DFT results

Within MN15, PtRb2Br2I4 (I4/mmm) is found to have a computed largest eigenvalue gap in the neighborhood of the Fermi level of 2.588 eV and a computed E_LUMO − E_HOMO of 2.588 eV.

Within r2SCAN+SOC, the point defect V_{Cd}[0] (site 2 of 4) in ordered Cd0.8Zn0.2S0.8Te0.2 (Cm) (30-atom supercell) is found to have a computed largest eigenvalue gap in the neighborhood of the Fermi level of 0.292 eV and a computed E_LUMO − E_HOMO of 0.000 eV.

Se substituting for Br (next to 2 Ge and 1 Mn) in Mn2GeBr6 (C2/m) (1 in 24) was studied in HSE06, where its computed largest eigenvalue gap in the neighborhood of the Fermi level equals 2.755 eV, its total spin magnetic moment of the cell equals 39 μB and its largest atomic spin magnetic moment equals 4.561 μB.

ordered In0.5Ga0.5S0.375Se0.625 (P3m1) was studied in DD-RSH-CAM, where its computed largest eigenvalue gap in the neighborhood of the Fermi level equals 1.749 eV and its computed E_LUMO − E_HOMO equals 1.749 eV.